Computed values

crystal; space group; system; method; computed energy gap [eV]
ClINa2; R-3m; -; HSE06; 4.22
AgTa2Te4; C2/m; without spin polarization; HSE06; 0.00